Relaxed structures from a DFT study of the aqueous oxidation of the Si-Si bond of Si(OH)3-Si(SiH3)(GeH3)2 (a cluster model of SiGe) by peracetic acid; 3 further explicit waters, multistep oxidation

They can include metastable forms and fragments. Learned potentials proposed many of the starting structures.

The reactants' complex (2 C, 2 Ge, 22 H, 9 O and 3 Si atoms, singlet), relaxed in B3LYP-D4 in a continuum of water:
38
pbc="F F F"
O -2.275 -1.182 -1.489
Si -1.329 -0.632 -0.277
O -2.067 0.706 0.362
O -1.317 -1.748 0.937
Si 0.849 -0.124 -0.999
Si 1.127 -0.889 -3.193
Ge 2.48 -1.207 0.379
Ge 1.211 2.24 -0.95
O -1.35 -0.81 3.417
O -0.019 -0.321 3.601
C 0.156 0.952 3.178
C 1.545 1.424 3.472
O -0.71 1.597 2.62
O -2.669 2.635 -1.568
O -0.078 -4.067 0.569
O -2.725 0.613 -3.431
H -2.44 -0.575 -2.264
H 0.877 -3.935 0.447
H -0.836 -2.617 0.818
H 0.854 -2.349 -3.276
H 2.517 -0.651 -3.67
H 0.197 -0.19 -4.12
H 2.098 -1.162 1.868
H 2.622 -2.692 -0.031
H 3.862 -0.541 0.207
H 0.352 2.948 -2.021
H 0.853 2.837 0.424
H 2.692 2.56 -1.245
H -1.314 -1.22 2.498
H 1.479 2.382 4.01
H 2.116 0.695 4.058
H 2.047 1.606 2.509
H -2.465 2.038 -0.813
H -1.861 3.16 -1.685
H -1.683 1.076 1.187
H -0.15 -4.661 1.334
H -1.946 0.685 -4.005
H -2.701 1.421 -2.859

The products' complex (2 C, 2 Ge, 22 H, 9 O and 3 Si atoms, singlet), relaxed in B3LYP-D4 in a continuum of water:
38
pbc="F F F"
O 1.352 1.842 1.815
Si 1.345 1.751 0.186
O 0.212 2.694 -0.516
O 2.819 2.215 -0.306
Si 0.302 -0.743 -1.402
Si -1.436 -1.977 -0.411
Ge 1.955 -2.228 -2.292
Ge -0.622 0.618 -3.149
O 1.046 0.177 -0.214
O -0.778 -1.27 3.308
C -1.5 -0.187 3.141
C -2.914 -0.3 3.623
O -1.058 0.832 2.6
O 3.312 1.571 -2.874
O 1.543 -1.342 2.126
O -2.255 2.096 0.408
H 0.557 1.446 2.243
H -0.73 2.525 -0.247
H 3.054 2.015 -1.25
H -2.381 -1.074 0.298
H -2.178 -2.695 -1.481
H -0.918 -2.979 0.557
H 2.625 -3.027 -1.153
H 3.063 -1.466 -3.052
H 1.308 -3.228 -3.272
H -1.863 1.403 -2.68
H 0.405 1.622 -3.713
H -1.054 -0.317 -4.3
H 1.471 -0.85 1.281
H -3.353 0.694 3.766
H -3.489 -0.838 2.851
H -2.965 -0.889 4.549
H 3.421 0.607 -2.924
H 2.487 1.741 -3.358
H 1.712 -2.262 1.87
H 0.135 -1.219 2.86
H -1.999 1.654 1.246
H -2.633 1.388 -0.137

An intermediate (2 C, 2 Ge, 22 H, 9 O and 3 Si atoms, singlet), relaxed in B3LYP-D4 in a continuum of water:
38
pbc="F F F"
O -1.951 -0.225 0.079
Si -0.19 -0.01 0.133
O -0.182 0.342 -1.51
O -0.335 1.328 1.16
Si 0.159 -2.23 0.898
Si 2.375 -2.945 1.082
Ge -1.016 -3.726 -0.554
Ge -0.872 -2.397 3.054
O 1.646 -0.011 0.265
O 2.355 1.285 0.12
C 2.794 1.531 -1.12
C 3.689 2.735 -1.153
O 2.503 0.846 -2.088
O -1.957 1.724 -3.001
O -3.333 1.659 -0.832
O -2.154 3.312 0.755
H -2.349 -0.497 0.92
H -1.234 1.231 -2.527
H 0.508 1.698 1.463
H 3.13 -2.141 2.08
H 2.442 -4.368 1.521
H 3.086 -2.856 -0.222
H -0.73 -5.204 -0.203
H -2.544 -3.514 -0.463
H -0.604 -3.513 -2.028
H -0.987 -3.858 3.542
H -0.081 -1.605 4.119
H -2.301 -1.805 3.001
H 0.721 0.397 -1.881
H 4.73 2.374 -1.203
H 3.572 3.358 -0.258
H 3.479 3.314 -2.062
H -1.578 2.588 -3.226
H -2.991 2.415 -0.235
H -2.81 0.824 -0.45
H -2.897 1.799 -1.747
H -2.626 3.507 1.579
H -1.469 2.634 0.992

An intermediate (2 C, 2 Ge, 22 H, 9 O and 3 Si atoms, singlet), relaxed in B3LYP-D4 in a continuum of water:
38
pbc="F F F"
O 1.661 -0.642 1.707
Si 0.739 -0.037 0.456
O 1.47 -1.423 -0.569
O 1.465 1.037 -0.607
Si -1.501 -0.673 0.037
Si -2.957 0.017 1.733
Ge -2.263 0.351 -1.992
Ge -1.751 -3.036 -0.241
O -0.068 1.25 1.453
O 0.798 2.112 2.269
C 1.116 3.275 1.681
C 1.806 4.196 2.641
O 0.86 3.531 0.516
O 1.223 0.962 -3.354
O 0.859 -1.705 -3.07
O 1.822 -3.805 0.487
H 1.506 -0.225 2.566
H 1.207 -1.552 -1.542
H 1.214 1.964 -0.421
H -2.44 -0.353 3.078
H -3.178 1.487 1.707
H -4.289 -0.634 1.576
H -1.875 -0.475 -3.237
H -1.675 1.769 -2.159
H -3.804 0.481 -1.987
H -1.241 -3.815 0.995
H -0.976 -3.548 -1.472
H -3.24 -3.404 -0.434
H 1.575 -2.328 -0.141
H 1.081 4.972 2.939
H 2.643 4.686 2.126
H 2.155 3.669 3.538
H 0.393 1.424 -3.549
H 1.321 1.029 -2.374
H -0.084 -1.921 -3.142
H 0.928 -0.75 -3.332
H 1.014 -4.119 0.924
H 2.487 -3.77 1.193

A reactant or product on its own (2 Ge, 12 H, 4 O and 3 Si atoms, singlet), relaxed in B3LYP-D4 in a continuum of water:
21
pbc="F F F"
O 1.297 -0.497 2.603
Si -0.296 -0.297 2.279
O -1.073 0.64 3.365
O -0.968 -1.787 2.318
O -0.512 0.446 0.854
Si -0.111 0.334 -0.766
Si -1.252 2.047 -1.891
Ge -0.768 -1.833 -1.555
Ge 2.264 0.58 -0.995
H 1.896 0.26 2.511
H -1.033 0.407 4.304
H -0.625 -2.471 1.722
H -0.824 3.384 -1.4
H -0.958 1.954 -3.345
H -2.721 1.918 -1.69
H -0.194 -2.913 -0.609
H -0.227 -2.09 -2.976
H -2.304 -1.991 -1.58
H 2.646 0.721 -2.483
H 3.005 -0.646 -0.421
H 2.756 1.835 -0.244
